{"formula": "P on Si's site with added H near the interface of SiO2 on the polar faces of 4H-SiC", "case": "0.8 Å into the 4H-SiC from interface 1, the Si face, (0001), of 4H-SiC against SiO2", "xc": "HSE06 hybrid DFT", "remark": "one site in one model; its depth differs with its charge; not checked against measurements", "ΔE_b (positive if bound) with respect to H_i 7.0 Å deep in the 4H-SiC, E_F = E_CBM(4H-SiC) [eV]": 1.04}
{"formula": "monoclinic (P21/c) HfO2 with La on 3.12% of the cation sites and H on 1.56% of the anion sites", "case": "stress-free, one quasi-random Hf31LaO63H cell", "xc": "DFT (PBEsol)", "remark": "not checked against measurements", "ΔE relative to the polar Pca2_1 phase [meV per formula unit]": -46.0}
{"formula": "amorphous gallium zinc oxide with an atomic Ga:Zn ratio of 1:2", "case": "Zn atom (neighbours O at 1.97 and 1.97 Å; H at 1.62 Å; nearest metal Ga at 2.74 Å; 1.22 Å from the defect) at an O vacancy holding one H (charge 0; as H on metal; the missing O was bonded to 1 Ga and 2 Zn; nearest metals Zn at 1.2 Å, Ga at 1.7 Å, Zn at 2.5 Å, Zn at 3.3 Å and Ga at 3.4 Å)", "xc": "LAK on r²SCAN geometries", "remark": "not checked against measurements; a learned potential made the glass; it may ionize in a larger cell; the isotropic part lacks core polarization; this form is never the stable one in HSE06", "isotropic HFCC of ⁶⁷Zn [MHz]": 36.0, "principal ⁶⁷Zn HFCC (smallest in magnitude) [MHz]": 23.7, "⁶⁷Zn hyperfine principal value (intermediate in magnitude) [MHz]": 28.0, "⁶⁷Zn hyperfine tensor eigenvalue of greatest magnitude [MHz]": 56.4}
{"formula": "amorphous gallium zinc oxide with an atomic Ga:Zn ratio of 1:1", "case": "O atom (bonded to 2 Ga and 1 Zn; 4.00 Å from the defect) at an O vacancy holding one H (charge +1; as H on metal; the missing O was bonded to 1 Ga and 3 Zn; nearest metals Zn at 2.0 Å, Zn at 2.0 Å, Ga at 2.1 Å, Zn at 2.1 Å and Ga at 3.2 Å)", "xc": "LAK on r²SCAN geometries", "remark": "such values missed their lab check; a learned potential made the glass", "C_Q(¹⁷O) [MHz]": 5.70}
{"formula": "gaseous Mo(CO)4(py)", "case": "name: tetracarbonyl(pyridine)molybdenum", "xc": "binary-encounter-Bethe (BEB) theory on Hartree-Fock orbitals with an ωB97M-V threshold", "remark": "not checked against measurements", "electron-impact total ionization cross section (TICS) at 50 eV [Å²]": 25.1, "electron-impact total ionization cross section (TICS) at 70 eV [Å²]": 27.3, "electron-impact total ionization cross section (TICS) at 100 eV [Å²]": 27.3, "electron-impact total ionization cross section (TICS) at 200 eV [Å²]": 22.6, "electron-impact total ionization cross section (TICS) at 500 eV [Å²]": 13.7, "electron-impact total ionization cross section (TICS) at 1000 eV [Å²]": 8.44}
{"formula": "amorphous TiSi2O6", "case": "reaction Ti-O + NH3 → Ti-NH2 + H-O of one molecule with one Ti-O bond, at one 1.79 Å bond picked as typical, with the attacked Ti bonded to 4 O, and the leaving O to 1 Si and 1 Ti at an angle of 129° to the bond", "xc": "rev-vdW-DF2 on r²SCAN+rVV10 geometries", "remark": "barely checked against measurements; a learned potential made the glass; other bonds change too; probably about 0.2 eV too low, to judge by coupled cluster on molecules; the search is unsure in glasses with a metal; includes the molecule's move from another atom, where it may react more easily; the attacked bond doesn't fully break", "energy barrier relative to the most stable pre-reaction complex at the bond [eV]": 2.15}
{"formula": "second Si–N cleavage intermediate of SiF₃-NHSiH₃ (SiN_x cluster model) in aqueous medium with HF as the attacking reagent", "case": "2 further explicit waters, etchant at 1 mol/L, associative path; at this point: adduct", "xc": "ωB97M-V/SMD//B3LYP-D4", "Wiberg bond order (WBO) of the silicon–nitrogen bond to the leaving group": 0.48, "IAO charge on the central Si atom [e]": 2.06, "IAO partial charge of the leaving nitrogen atom [e]": -0.96}
{"formula": "niobium-doped GeO₂ in the rutile (P42/mnm) structure (Nb on 2.08% of Ge sites, 7.5×10²⁰ Nb atoms per cm³)", "case": "neutral dopants arranged periodically, fixed undoped r2SCAN cell, without spin-orbit interaction", "xc": "r2SCAN meta-GGA", "remark": "not checked against measurements; other states lie between the host-like edges", "calculated change in E_g with doping (host-like valence edge to host-like conduction edge) [eV]": 0.115}